{"compound": "Th14Hf7TiO44", "space_group": "P1, #1", "system": "element: O", "method": "r2SCAN, initial state alone", "site-averaged O 1s BE (initial-state approximation) [eV]": 526.21, "range of initial-state O 1s binding energies across sites [eV]": 0.52}